PET-OMAD-S (machine-learned potential) predicts that In2AsSb in P3m1 has a volume of 31.4 Å³ per atom.

GFN1-xTB (tight binding) gives Sn5Si3 in P3m1 (remark: without LO-TO splitting) a highest zone-center phonon of 375 cm⁻¹.

PBE predicts that Al4PAs3 in Pmm2 ((001)-plane biaxial strain: +1.5%) has a hole mass (harmonic mean over directions) of 0.255 m_e.

PBE predicts that GaBNSb in R3m (at 6 GPa) has a density of states within about 0.2 eV of the Fermi level of 0.116 states/eV per atom.

rSCAN gives Ta2Nb4Se15 in Cm a calculated band gap of 0.21 eV.

PBEsol predicts that HfAl in P-6m2 (-1% uniaxial strain along [1-100]) has a density of states within about 0.2 eV of the Fermi level of 1.077 states/eV per atom, a mean Fermi velocity of 3.775 10⁵ m/s, an energy relative to the unstrained cell of 0.186 meV/atom and a uniaxial stress, positive in tension of -0.469 GPa.

HSE06@PBE gives Sn3SiO8 in P2 a calculated band gap of 3.45 eV.

HSEsol predicts that SbGaN2 in R3m has a calculated smallest direct gap of 0.935 eV.